formula & system & method & remark & binding energy (positive if bound) relative to interstitial H 8.4 Å into the Si (Fermi level at the CBM of Si) [eV] \\
\hline
substitutional N on the Si site with added H near the Si$_{2}$N$_{2}$O/Si(001) interface & in the silicon, 3.9 Å away from interface 1 & HSE06 hybrid DFT & one site in one model; includes a wider rearrangement of the stack; not checked against measurements & 2.63 \\